Simulation summary

HSE06 gives Mg3Al2N4 [C2/c, no. 15] a minimum vertical separation between the two lowest conduction bands near the CBM (HSE06, up to 5 eV) of 1.48 eV.

HSE06 gives Ga2Si2O7 [P21/c, no. 14] a minimum vertical separation between the two lowest conduction bands near the CBM (HSE06, up to 5 eV) of 1.89 eV.

HSE06 predicts that A-type Pr2O3 [P-3m1, no. 164] (remark: without spin-orbit coupling) has a minimum vertical separation between the two lowest conduction bands near the CBM (HSE06, up to 5 eV) of 1.42 eV.

HSE06 gives ZrTaN3 [Pnma, no. 62] (carriers: electrons) a minimum vertical separation between the two lowest conduction bands near the CBM (HSE06, up to 5 eV) of 0.81 eV.